Simulation summary

reaction cyclo[CH2CH2CH2CH2CH]* → cyclo[CH2CH2CH2CHCH]* + H* on Si-terminated TiSi(210) (axes b < c < a) by optB88-vdW//rev-vdW-DF2 (remark: the same calculation in rev-vdW-DF2 missed its lab check) => Ea from the adsorbed reactant 0.55 eV
the gas-phase ion-pair formation e⁻ + Pt(C2H4)(CO)3 → Pt(CO)3⁻ + C2H4⁺ + e⁻ by PBE0-D3(BJ)//ωB97X-D3(BJ) (remark: not checked against measurements) => reaction threshold energy from thermochemistry at 0 K 9.19 eV
free-standing cubic (P-43m) ZrO2(111) slab with 5 cation layers, at -3% biaxial strain, bare, held to its symmetry by r2SCAN+rVV10 (remark: not checked against measurements; keeps its phase only while its symmetry is held) => mean cation q_Bader (cation layer 1 from the +P face) 2.68 e, mean cation q_Bader (cation layer 2 from the +P face) 2.69 e, mean cation q_Bader (cation layer 3 from the +P face) 2.70 e, mean cation q_Bader (cation layer 4 from the +P face) 2.70 e, mean cation q_Bader (cation layer 5 from the +P face) 2.68 e
*CoHCl + *H → *CoCl + *H2 on Co(0001) by harmonic transition-state theory on optB88-vdW//rev-vdW-DF2 (remark: the same calculation in rev-vdW-DF2 missed its lab check on barriers; only an estimate, as no saddle converged) => log10 of the forward rate constant in site⁻¹ s⁻¹ at 200 °C and unit coverages 3.4, log10 of the forward rate constant in site⁻¹ s⁻¹ at 300 °C and unit coverages 5.3, log10 of the forward rate constant in site⁻¹ s⁻¹ at 400 °C and unit coverages 6.7, log10(k_rev/s⁻¹) at 300 °C, per site at unit coverages 10.9
single-silanol-terminated (101) surface of α-cristobalite SiO2 with a hydroxyl density of 4.9 nm⁻², etch step (*O)3TiF + HF(g) + H2O(g) → (*O)2TiF2···*OH + H2O(g) (HF adding across the Ti-O back bond, with H2O as the proton's relay; Ti in place of the reacting Si atom), 1.63 nm² slab model by HSE06-D3(BJ)//r2SCAN+rVV10 (remark: r2SCAN+rVV10 missed its lab check on barriers; a lower adsorbed state, with the proton already passed, may exist) => energy barrier from the adsorbed reactants to the transition state 0.25 eV
first activated complex formed as H3PO4 splits the hafnium–oxygen bond of Hf(OH)3-OHf(OH)3 (a cluster mimicking HfO2) in aqueous solution, 3 further explicit waters, etchant at 1 mol/L, a path on which the metal first binds the new group; at this point: Hf-O forms by ωB97M-V/SMD//B3LYP-D4 => Wiberg index of the scissile Hf–O bond to the leaving group 0.45, q_IAO(central Hf) 1.75 e, partial charge on the leaving oxygen from intrinsic atomic orbital analysis -0.80 e, forming-bond Hf–O Wiberg index 0.11
CH2CHCHCH(ads) → CHCHCHCH(ads) + H(ads) on the Mo(110) surface by r2SCAN+rVV10//rev-vdW-DF2 (remark: the same calculation in rev-vdW-DF2 missed its lab check) => Ea from the adsorbed reactant 0.33 eV
bare a-InGaZnO4, surface Zn atom (bonded to 3 O, and to F of the adsorbate; 1.7 Å below the adsorbate-free surface's top heavy atom) beside intact adsorbed SiF4, surface coverage 0.86 nm⁻² by r2SCAN ΔSCF on r2SCAN+rVV10 geometries (remark: its lab check passed, but had no case like this; one small patch, and a learned potential made the glass) => Zn 2p3/2 binding energy shift relative to the substrate peak 0.85 eV, Zn 2p3/2 XPS shift due to initial-state effects, measured from the substrate's own peak 0.52 eV, final-state contribution to the Zn 2p3/2 core-level shift relative to the substrate peak 0.33 eV
gaseous Ni(CO)2(NMe3), name: dicarbonyl(trimethylamine)nickel by B2GP-PLYP-D3(BJ)//ωB97X-D3(BJ) (remark: not checked against measurements; the double hybrid and the other functionals disagree; spin-contaminated; more diffuse functions might bind the anion more; the ion is at best metastable; a dipole-bound anion wouldn't show in this basis) => EA (adiabatic) -2.05 eV
an isolated pair of neutral Li and Mg atoms, lowest electronic state found, head-on collision, by centre-of-mass energy by scalar-relativistic PBE0 (remark: not checked against measurements) => closest-approach distance at 1 eV 2.063 Å, closest-approach distance at 3 eV 1.654 Å, closest-approach distance at 10 eV 1.154 Å, closest-approach distance at 30 eV 0.827 Å, closest-approach distance at 100 eV 0.569 Å, closest-approach distance at 300 eV 0.3554 Å
D022 Al3Ti(112) / 4 atomic planes of hcp Ru(0001) / D022 Al3Ti(112) junction, bottom-to-top order, 3:13:3 commensurate interface supercell (surface cells per layer), max. strain 2.6%, layer-to-layer twist of close-packed rows 19°, then 19°, top electrode twinned with respect to the bottom one by r2SCAN (remark: an idealized interface) => interlayer spacing (between the Ru and the upper Al3Ti) 2.19 Å, Ru–Al distance of closest approach between the Ru interlayer and the Al3Ti on top 2.44 Å, Ru–Ti distance of closest approach between the Ru interlayer and the Al3Ti on top 2.35 Å
aqueous-phase [Ga(H2O)6]3+, octahedrally coordinated, singlet spin state by ωB97M-V/SMD//B3LYP-D4 with 12 explicit outer waters => mean total intrinsic atomic orbital (IAO) charge of the outer-shell waters 1.04 e
La-substituted AlN in the rocksalt structure (La cation-site fraction 8.33%), stress-free, Al44La4N48 SQS supercell, one configuration by r2SCAN+rVV10 (remark: this method missed its lab check) => energy referenced to the wurtzite polymorph 487.9 meV per formula unit
interstitial C at the Σ5 (310)[001] symmetric tilt grain boundary in fluorite CoSi2, 1.12 solutes per nm² of boundary by r2SCAN (remark: a lower structure may exist) => minimum C-Si internuclear distance 1.89 Å, minimum C-Co internuclear distance 2.10 Å, Bader-analysis charge state of the carbon solute (negative = electrons gained) -2.24 e, increase in normal expansion over the pure, solute-free grain boundary 0.02 Å
an antiparallel bilayer of SnS2 on HfS2 in AbC AcB stacking, sites lettered from the bottom, anions in capitals, strained to a common lattice by HSE06-D3(BJ) on r2SCAN+rVV10 geometries (remark: not checked against measurements) => electrostatic potential of the top vacuum region relative to the bottom one -1.3 mV
Ge4Se3S (P-1), Zr on Ge's site, an ordered alloy, on the 2i site with 1 S + 2 Se neighbours at a mean 2.53 Å by r2SCAN+rVV10 => QTAIM charge of the Zr atom with the defect in the +2 charge state 2.00 e, QTAIM charge of the Zr atom with the defect in the +1 charge state 1.78 e, QTAIM charge of the Zr atom with the defect in the 0 charge state 1.62 e
zinc-blende Si0.5Ge0.5, boron-oxygen pair (B_Ge–O_i), an ordered alloy, charge -1, atom: Si with 1 B at 2.09 Å and 3 Ge at 2.39 to 2.44 Å, 2.1 Å from the defect by PBEsol ΔSCF on r2SCAN geometries (remark: such values missed their lab check; one k-point can split like atoms by about 0.3 eV; the frozen core may make Si's shifts 10 to 20% too large) => Si 2p core-level shift relative to the perfect crystal -0.50 eV
wurtzite ZnO with Mg on 50% of the cation sites, (0001) film at +2% biaxial strain, one quasi-random Zn24Mg24O48 cell by r2SCAN+rVV10 (remark: this method missed its lab check) => high-frequency dielectric constant perpendicular to the c axis 3.43, ε∞ (E ∥ c) 3.49
anatase TiO2, nitrogen at an interstitial site (N_i), each chemical potential set to the energy per atom of the pure element by rev-vdW-DF2 with HSE06 band edges (remark: a lower state may be missing; not checked against measurements) => midgap formation energy 2.55 eV, stable charge state q at midgap EF 3 e
gaseous SF3, name: sulfur trifluoride by ωB97M-V without VV10//ωB97X-D3(BJ) (remark: not checked against measurements) => α_iso (static, electronic) 4.08 Å3
wurtzite BeO (P63mc), N on O's site by DD-RSH-CAM => N–Be nearest-neighbour bond length for charge -1 1.60 Å, N displacement from the ideal lattice site, charge state -1 0.01 Å
a-InGaO (In:Ga = 3:1), O atom (bonded to 3 In; 3.67 Å from the defect) at interstitial H (charge -1; as a hydroxyl; nearest metals In at 2.5 Å, In at 2.5 Å, In at 2.8 Å, In at 3.0 Å and In at 3.1 Å) by r2SCAN (remark: such values missed their lab check; a learned potential made the glass; it may ionize in a larger cell; metals trap two of the electrons, and in HSE06 such forms are almost never as stable as charge +1; includes a lasting rearrangement of the glass) => nuclear quadrupole coupling constant C_Q of ¹⁷O 4.90 MHz, asymmetry ηQ of the quadrupole coupling tensor 0.47
single-layer SnS2 stacked on single-layer GaS in the parallel AbbA BcA arrangement, stacking written from the bottom layer up, anion sites capitalized, lattice mismatch fully accommodated by strain by rev-vdW-DF2 (remark: not checked against measurements) => electrostatic potential of the top vacuum region relative to the bottom one -66.4 mV, rigid-layer shear mode frequency 17.1 cm-1, out-of-plane rigid-layer mode frequency 32.1 cm-1
gas-phase dissociation GaMe(OH)2⁺ → Ga(OH)2 + CH3⁺ by ωB97M-V//ωB97X-D3(BJ) (remark: not checked against measurements) => dissociation energy at 0 K 2.97 eV